Simulation summary

| Crystal | Space group | Functional | Remark | Density [g/cm³] |
|---|---|---|---|---|
| Ba4MnTaO8 | Cmmm | r²SCAN+U | elastically unstable | 6.82 |